Formula & Symmetry & Method & Calculated least direct gap [eV] \\
\hline
Ca$_{2}$MgMn$_{2}$P$_{2}$O$_{2}$ & I4/mmm & DFT-r2SCAN & 1.02 \\